crystal	symmetry	system	method	remark	substitutional energy [eV]
MgZnO2	R-3m, #166	Bi substitutional on Zn, 1 in 8	optB86b-vdW	doubtful: it includes the strain energy of another functional's geometry	4.0
MgZn2O3	Imm2	Ga substituting for Zn, 1 in 10	DFT (PBE)	-	-0.1
Ga4TeSe2S	P3m1, #156	In substitutional on Ga (site 1 of 4), 1 in 16	PBE+D3(BJ)	-	0.4
LaVGe3	P63/mmc, #194	K substitutional on La, 1 in 6	r2SCAN meta-GGA	-	2.6
Ta2Nb2AsP3	C2	Ti substituting for Ta (site 2 of 2), 1 in 8	PET-MAD-S 1.6 (machine-learned potential)	-	-0.7
InFe3O6	R3, #146	Mg substitutional on In, 1 in 4	optB88-vdW	doubtful: it includes the strain energy of another functional's geometry	-2.6
W4Ge3Si5	Cm, #8	Mo substitutional on W (site 2 of 4), 1 in 12	r2SCAN+SOC	doubtful: it includes the strain energy of another functional's geometry	-0.7
Zr2NbC2N	P-3m1, #164	W substitutional on Nb, 1 in 4	DFT (PBEsol)	-	1.3